Simulation summary

r2SCAN gives tetragonal Cu15La16NaSb32 in I-42m, No. 121 a net moment of 0.00 μB per atom.

r2SCAN predicts that monoclinic MnN2Sr in P21/c, No. 14 has a net moment of 0.00 μB per atom.

r2SCAN+rVV10 gives tetragonal neodymium vanadate (NdVO4) in I41/amd, No. 141 (remark: 4f moments left out) a net moment of 0.00 μB per atom.

r2SCAN predicts that orthorhombic In5Pd2Sc4 in Pbam, No. 55 has a net moment of 0.00 μB per atom.

r2SCAN predicts that orthorhombic AlBaPt2 in Pmmn, No. 59 has a net moment of 0.00 μB per atom.

r2SCAN+U+rVV10 predicts that MgCr2O4 in Fd-3m has a net moment of 0.00 μB per atom.

r2SCAN predicts that orthorhombic FSSc in Cmcm, No. 63 has a net moment of 0.00 μB per atom.

r2SCAN predicts that GdNi4Al in Cmmm has a net moment of 1.18 μB per atom.

r2SCAN gives monoclinic Co3Mg2O8 in C2/m, No. 12 (remark: the magnetic order is undecided) a net moment of 0.23 μB per atom.

r2SCAN+rVV10 predicts that Tl6WO12 in R-3 has a net moment of 0.00 μB per atom.

r2SCAN+U gives rhombohedral C15Co16GeO48 in R32, No. 155 a net moment of 0.00 μB per atom.

r2SCAN+rVV10 predicts that hexagonal HfNZr2 in P63/mmc, No. 194 has a net moment of 0.00 μB per atom.